Computed values

Q: What does PBEsol+U give for MoO₂ (P4₂nm) (on the lattice of MnO2)?
A: The density of states within about 0.4 eV of the Fermi energy is 0.583 states/eV per atom.

Q: What does PBEsol give for Al₂CuRu (Cmmm) (-1.5% biaxial strain in the (100) plane)?
A: The density of states within about 0.4 eV of the Fermi energy is 0.304 states/eV per atom, the E(ε) − E(0) is 3.962 meV/atom and the mean in-plane stress σ∥ (positive = tensile) is -3.293 GPa.

Task: estimate the r2SCAN result for ordered Ta₀.₇₅Nb₀.₂₅Ni₂ (P3m1) (+3% shear strain between [0001] and [1-100]).
Answer: density of states within about 0.4 eV of the Fermi energy 1.228 states/eV per atom, E(ε) − E(0) 2.916 meV/atom and τ_shear 2.463 GPa

Q: What does GFN1-xTB (tight binding) give for C₃Ge₃NbSi₅ (P3m1) (+3.6% biaxial strain in the (0001) plane)?
A: The density of states within about 0.4 eV of the Fermi energy is 0.502 states/eV per atom, the E(ε) − E(0) is 19.40 meV/atom and the mean in-plane stress σ∥ (positive = tensile) is 4.923 GPa.

Q: What does SCAN give for Ga₅Mo₂ (P4/mbm) (+5.4% shear strain between [100] and [001])?
A: The density of states within about 0.4 eV of the Fermi energy is 0.439 states/eV per atom.

Task: estimate the r2SCAN result for NbO₄V (Pc).
Answer: density of states within about 0.4 eV of the Fermi energy 0.245 states/eV per atom, degree of spin polarisation around EF 89.98 % and maximum local spin moment 1.727 μ_B

Q: What does rVV10 give for Mo₃Te₈Zr (Pm)?
A: The density of states within about 0.4 eV of the Fermi energy is 0.531 states/eV per atom.

Q: What does PBEsol give for Co₂MnNi₂Pt₂Ru (P4/mmm)?
A: The density of states within about 0.4 eV of the Fermi energy is 1.155 states/eV per atom, the degree of spin polarisation around EF is -7.53 % and the maximum local spin moment is 3.383 μ_B.